- Hf₄Zr₂CN₅ in C2/m, (010) face, thickness t = 14.5 Å: r2SCAN+SOC electron work function 3.08 eV
- CoSi in P2₁/c, Ir on the Co site (Ir_Co), site fraction 1/16: HSE06 (remark: doubtful: it includes the strain energy of another functional's geometry) ΔE_sub -0.64 eV
- BaIr2Sn2 in P4/nmm, (100) surface, 9.1 Å film: PBEsol electron work function 3.70 eV
- CsKZnSn in P2₁/m, neutral Sn self-interstitial (Snᵢ), supercell size: 32 atoms: r²SCAN calculated largest eigenvalue gap in the neighborhood of the Fermi level 0.310 eV, calculated E_LUMO − E_HOMO 0.310 eV